DFT results

HISS run on near-interfacial O_i defect in the a-HfO2/single-layer MoS2 heterostructure, 3.7 Å into the amorphous HfO2 from interface 2, bonded to 1 Hf + 1 O at charge +1, bonded to 3 Hf at charge -2, Fermi level at the VBM of monolayer MoS2, against O2 molecules (remark: one site in one model; the defect moves or rebonds away from this site; not checked against measurements) finished: formation energy (charge 0) = 0.84 eV
optB88-vdW//rev-vdW-DF2 run on cyclo-C(CH2CH3)CH2CH2CH2CH2 adsorbed on the Al/Ru-terminated RuAl(110) surface (remark: the same calculation in rev-vdW-DF2 missed its lab check; some starts fell apart, so it may be short-lived) finished: formation energy (against CH4(g) and H2(g)) = 4.57 eV
rev-vdW-DF2 run on SiHCl2 adsorbed on Si-terminated NbSi2(10-12) precovered with 13.7 Si per nm², 1.53 nm² cell (remark: this method missed its lab check on clean surfaces; the surface itself rearranges; the layer has a lower arrangement that the search missed) finished: formation energy (against HCl(g), SiH4(g) and H2(g)) = -2.50 eV, change in adsorption energy from the clean surface (positive if weaker) = -0.01 eV
RPBE//rev-vdW-DF2 run on Ir(cyclo[C(CH2)CHCHCHCH])(1,3-cyclohexadiene) adsorbed on Ir(100), chd: 1,3-cyclohexadiene (remark: the same calculation in rev-vdW-DF2 missed its lab check; an adsorbate's ring lies on the surface, and has nearly left its metal) finished: formation energy (against Ir(s), CH4(g) and H2(g)) = 12.67 eV
r2SCAN+rVV10//rev-vdW-DF2 run on Ni(PF3) adsorbed on Ni-terminated δ-Ni2Si(100) (axes b < a < c) precovered with 8.6 SiCl per nm², supercell area of 1.05 nm² (remark: the same calculation in rev-vdW-DF2 missed its lab check on clean surfaces; the layer rearranges into a higher form than its reference, and a lower one may exist; the layer has a lower arrangement that the search missed) finished: formation energy (against Ni(s), HF(g), PH3(g) and H2(g)) = -1.70 eV, change in adsorption energy from the clean surface (positive if weaker) = 1.48 eV
hybrid DFT (HSE06) run on interstitial carbon near the interfaces of SiO2 with the two polar faces of 4H-SiC (model 3), 5.0 Å into the amorphous SiO2 from interface 2, the C face, (000-1), of 4H-SiC against SiO2, bonded to 1 O + 1 Si at charge +2, bonded to 1 O + 2 Si at charge -2, Fermi level at the VBM of 4H-SiC, against graphite (remark: one site in one model; includes a wider rearrangement of the stack; not checked against measurements) finished: formation energy (charge +1) = 4.08 eV, formation energy (charge 0) = 4.17 eV, formation energy (charge -1) = 7.76 eV
HISS run on interstitial H near the interface of orthorhombic HfO2(100) on amorphous Al2O3, 0.2 Å into the amorphous Al2O3 from interface 1, bonded to 1 O at charge +1, bonded to 2 Al at charge -1, Fermi level at the VBM of orthorhombic HfO2, against H2 molecules (remark: one site in one model; its depth differs with its charge; not checked against measurements) finished: formation energy (charge -1) = 5.65 eV
HISS run on O_i in a-In-Zn-O (In:Zn = 1:5), site adopting a peroxide structure at charge 0, where one O sits 2.16 and 2.21 Å from two In and the other 1.97 and 2.00 Å from two Zn, electron chemical potential at the CBM, energies relative to ½O2 (remark: a learned potential made the glass; not checked against measurements, and a related check on crystals missed; a single hole may be bound too weakly; one site in one model; includes a lasting rearrangement of the glass; a lower form of another sort isn't counted) finished: formation energy (charge -1) = -0.61 eV
RPBE//rev-vdW-DF2 run on COOH adsorbed on Ru(0001) precovered with 2.0 CH2CHCHCH2 per nm², 1.02 nm² cell (remark: the same calculation in rev-vdW-DF2 missed its lab check on clean surfaces) finished: formation energy (against H2O(g), CH4(g) and H2(g)) = 1.76 eV, change in adsorption energy from the clean surface (positive if weaker) = -0.12 eV
hybrid DFT (HSE06) run on interstitial H atom near the interface of Al2O3 with In0.5Ga0.5As(110), 8.0 Å into the In0.5Ga0.5As from interface 2, the lower (110) face of In0.5Ga0.5As against Al2O3, bonded to 1 As at charge +1, bonded to 1 Ga at charge -1, Fermi level at the VBM of In0.5Ga0.5As, against H2 molecules (remark: one site in one model; its depth differs with its charge; not checked against measurements) finished: formation energy (charge +1) = 0.65 eV, formation energy (charge -1) = 1.99 eV
optB88-vdW//rev-vdW-DF2 run on atomic H adsorbed on Al-terminated Al3Ti(110) precovered with 17.1 H per nm², 1.4 nm² cell (remark: the same calculation in rev-vdW-DF2 missed its lab check on clean surfaces; the search may have missed a lower arrangement of the layer) finished: formation energy (against H2(g)) = -0.03 eV, change in adsorption energy from the clean surface (positive if weaker) = 0.10 eV
r2SCAN+rVV10//rev-vdW-DF2 run on CHOH on Cl-precovered Mo(321) (7.2 Cl/nm²), supercell area of 1.11 nm² (remark: the same calculation in rev-vdW-DF2 missed its lab check on clean surfaces) finished: formation energy (against CH4(g), H2O(g) and H2(g)) = 1.31 eV, change in adsorption energy from the clean surface (positive if weaker) = 0.28 eV
DFT (r2SCAN) run on O vacancy near the o-Hf0.5Zr0.5O2(100)/a-Al2O3 interface, 5.9 Å into the orthorhombic Hf0.5Zr0.5O2 from interface 1, at a site bonded to 1 Hf + 2 Zr, Fermi level at the VBM of orthorhombic Hf0.5Zr0.5O2, against O2 molecules (remark: one site in one model; the defect moves or rebonds away from this site; not checked against measurements) finished: formation energy (charge +2) = -0.79 eV
optB88-vdW//rev-vdW-DF2 run on Si(CH3)3 adsorbed on Al/Cu-terminated η2-CuAl(001) (axes b < c < a) (remark: the same calculation in rev-vdW-DF2 missed its lab check) finished: formation energy (against CH4(g), SiH4(g) and H2(g)) = 0.04 eV
DFT (r2SCAN) run on N replacing O near the interface of a SiO2 overlayer on Si3N4, 0.3 Å into the amorphous SiO2 from interface 2, at a site bonded to 2 Si, Fermi level at the VBM of amorphous Si3N4, against N2 molecules and O2 molecules (remark: one site in one model; not checked against measurements) finished: formation energy (charge +1) = 7.22 eV, formation energy (charge 0) = 5.23 eV, formation energy (charge -1) = 5.12 eV
HSE06+D3(BJ) run on W vacancy near the amorphous Al2O3/monolayer WSe2 interface, 3.2 Å into the monolayer WSe2 from interface 2, at a site bonded to 6 Se, Fermi level at the VBM of monolayer WSe2, against bcc W (remark: one site in one model; the carrier is trapped on other atoms nearby; a hybrid's energy for a metal is a doubtful reference; not checked against measurements) finished: formation energy (charge -1) = 6.56 eV, formation energy (charge -2) = 7.60 eV